Simulation summary

NaMoRe₂O₆ [P1̄] | r²SCAN | volume: 11.7 A^3/atom